First-principles data

According to r2SCAN+rVV10//rev-vdW-DF2, CH<sub>3</sub>CH(CH<sub>3</sub>)NCH on Si-terminated CoSi<sub>2</sub>(111) (remark: the same calculation in rev-vdW-DF2 missed its lab check) has an E<sub>form</sub> (ref. CH<sub>4</sub>(g), NH<sub>3</sub>(g), H<sub>2</sub>(g)) of 3.12 eV. According to r2SCAN+rVV10, ZrCl<sub>4</sub> adsorbed on the clean RuAl(110) surface (molecularly adsorbed at 1.00 per nm²) (remark: this method missed its lab check) has a binding energy to the surface (negative if bound) of -2.91 eV. At the HSE06 level, As<sub>O</sub> in monoclinic HfO<sub>2</sub> (3-fold Hf-coordinated O site, mean distance 2.08 Å, total magnetic moment 0 μB for q = +3 and 1 μB for q = +2, metastable configuration for q = +3) (remark: it has rearranged away from the named sites; one charge is never the lowest (negative U)) shows a (3+/2+) level relative to the valence band maximum of 2.64 eV and a (3+/2+) level's depth below the conduction band minimum of 3.08 eV. According to PBE0-D3(BJ), the gas-phase reaction Al(NMe2)2(OH) → Al(NMe2)2 + OH (remark: not checked against measurements) has a reaction enthalpy for bond cleavage at 298 K of 515.4 kJ/mol and a reaction entropy ΔS<sub>r</sub> (298 K, 1 bar) of 151 J/(mol K). At the r2SCAN level, an O atom (bonded to 3 In; 3.17 Å from the defect) at an O vacancy (charge 0; the missing O was bonded to 3 In; nearest metals In at 1.5 Å, In at 2.1 Å, In at 2.5 Å, Zn at 2.8 Å and Zn at 3.3 Å) in amorphous In-Ga-Zn oxide (In:Ga:Zn = 4:2:3) (remark: not checked against measurements; a learned potential made the glass; with the core hole its sign may differ) shows an initial-state contribution to the O 1s binding energy shift from the average over O atoms in the defect-free film of -0.48 eV and an O 1s BE shift (initial state only, same atom, defective minus pristine) of 0.00 eV. At the ωB97X-D3(BJ) level, the product-side complex on the gas-phase ligand-exchange pathway from AlCl3 + AlH(CH3)2 to AlHCl2 + Al(CH3)2Cl (S = 0) shows an Al–Cl distance (bond broken in the reaction) of 2.25 angstrom, a Mayer bond order for the aluminum–chlorine bond that undergoes cleavage in the reaction of 0.72, an Al–H distance (bond broken in the reaction) of 4.37 angstrom, a Mayer bond order for the aluminum–hydrogen bond that undergoes cleavage in the reaction of 0.00, a r_Al–H (bond formed during the reaction) of 1.56 angstrom and a MBO of the Al–H bond that forms in the reaction of 0.96. According to r2SCAN, a regular As-As bond with added 2 H near the interface of Al2O3 on As-terminated In0.5Ga0.5As(001) (at a depth of 1.2 Å in In<sub>0.5</sub>Ga<sub>0.5</sub>As, measured from interface 1 between its upper As-terminated (001) face and Al<sub>2</sub>O<sub>3</sub>) (remark: one site in one model; one charge is only metastable; the same calculation in HSE06 missed its lab check) has a (+1/0) charge transition level above the VBM of In<sub>0.5</sub>Ga<sub>0.5</sub>As of -0.21 eV. According to LDA, wurtzite AlN with Y on 33.3% of the cation sites ((0001) film at -3% biaxial strain, one quasi-random Al32Y16N48 cell, single domain) (remark: not checked against measurements) has an elastic stiffness constant C<sub>11</sub> of 252 GPa, an elastic stiffness constant C<sub>12</sub> of 139 GPa, an elastic stiffness constant C<sub>13</sub> of 139 GPa, an elastic stiffness constant C<sub>33</sub> of 275 GPa and an elastic stiffness constant C<sub>44</sub> of 47 GPa. At the HSE06 level, the P<sub>Si</sub>-O<sub>i</sub> associate in 4H-SiC in No. 186 (4H polytype, charge 0, spin 1/2, on the hexagonal site of Si, about Cs symmetry, nucleus: P with 1 O at 1.59 Å and 3 C at 1.81 to 1.83 Å, part of the defect and with the most spin) (remark: this charge is never the stable one; the isotropic part lacks core polarization) shows a weakest principal phosphorus-31 hyperfine coupling of 380 MHz, an intermediate-magnitude principal value of the ³¹P hyperfine tensor of 383 MHz and a largest-magnitude principal value of the ³¹P hyperfine tensor of 654 MHz. According to r2SCAN+rVV10, the reaction Si-O + NH3 → Si-NH2 + H-O of one molecule with one Si-O bond in organosilicate glass (SiCOH) with one methyl group to three Si (modelled as Si30C10O55H30) (at one 1.62 Å bond picked as typical, with the attacked Si bonded to 4 O, and the leaving O to 2 Si at an angle of 137° to the bond, before the molecule comes) (remark: the glass is a bond-switching model) has a q<sub>Bader</sub>(attacked Si) of 3.27 e and an AIM charge on the departing oxygen atom of -1.63 e. According to r2SCAN+rVV10//PBE0-D3(BJ), the gas-phase reaction Al(CH3CH2CH2CH2)(CH3)2 → AlH(CH3)2 + CH3CH2CHCH2 (remark: the same calculation in ωB97M-V missed its lab check on main-group barriers; the saddle lies below the separated products) has a ΔH‡(298 K), single step of 100.8 kJ/mol. At the rev-vdW-DF2 level, AlClI<sub>3</sub>(a) → AlI<sub>3</sub>(a) + Cl(a) on CoAl(110)-Al/Co (remark: a lower path, on which other bonds change too, may exist; the saddle is mainly another motion than the bond's breaking) shows an aluminum-chlorine distance in the activated complex (bond being broken) of 2.23 angstrom, a magnitude of the imaginary frequency at the transition state in the rigid-slab approximation of 22 1/cm, a net charge on the adsorbate at the saddle point (Bader partitioning) of -0.44 e and a zero-point energy correction to the forward activation energy of -0.01 eV. At the PBEsol level, Ge<sub>Ta</sub> in θ-TaN (remark: a doubtful electronic state; not checked against measurements) shows an Ω<sub>rel</sub> of 0.9 Å^3, a biaxial strain coefficient of the formation energy, (001) plane, tensile strain positive of 41 meV/% and a strain derivative of the defect formation energy under uniaxial tension along [100] of 14 meV/%. According to HSE06, a Ge dangling bond (Ge_3≡Ge•) with added F near the SiO<sub>2</sub>/Ge(001) interface (located in Ge, interface 1 at a distance of 0.7 Å) (remark: one site in one model) has a net spin moment, q = 0 of 0.00 μ_B, a shortest interatomic distance from the F atom to a bonded neighbour, Ge, charge state 0 of 1.744 angstrom and an IAO-based partial atomic charge on F at total charge 0 of -0.51 e. At the rev-vdW-DF2 on r2SCAN+rVV10 geometries level, single W atom on free-standing ML 1H-MoS<sub>2</sub> with one empty S column (remark: the same calculation in r2SCAN+rVV10 missed its lab check) shows an E<sub>sheet</sub> + E<sub>free</sub> atom − E<sub>sheet</sub>+atom at the most stable site of 5.72 eV, an energy at the top of the pass-through barrier, relative to the atom far from the sheet of -2.89 eV, a ΔE at the most stable site, relative to an adatom on the defect-free sheet of -3.58 eV and an energy relative to an adatom on the pristine sheet at the transition state for passing through of -0.75 eV. At the rev-vdW-DF2 level, TiHF adsorbed on TiN(100) exposing both N and Ti atoms (remark: this method missed its lab check) shows a ΔE<sub>form</sub> with Ti(s) and HF(g) as reference states of -1.61 eV.